Calculated properties

Crystal  Symmetry  Case  Theory  Result
rhombohedral Bi2Se3  R-3m  Nb on Bi's site  HSE06  distance from the Nb atom to its nearest neighbour, Se (charge +2) 2.51 Å; displacement of the Nb atom from the lattice site (charge +2) 0.11 Å; distance from the Nb atom to its nearest neighbour, Se (charge +1) 2.57 Å; displacement of the Nb atom from the lattice site (charge +1) 0.17 Å
MgZn3Se4  #215  Nb_Mg defect, alloy with ordered site occupancies  r2SCAN  distance from the Nb atom to its nearest neighbour, Se (charge 0) 2.57 Å; displacement of the Nb atom from the lattice site (charge 0) 0.22 Å
rock-salt PbSe  Fm-3m  Nb on Pb's site  r2SCAN+rVV10  distance from the Nb atom to its nearest neighbour, Se (charge +3) 2.62 Å; displacement of the Nb atom from the lattice site (charge +3) 0.01 Å; distance from the Nb atom to its nearest neighbour, Se (charge +2) 2.63 Å; displacement of the Nb atom from the lattice site (charge +2) 0.01 Å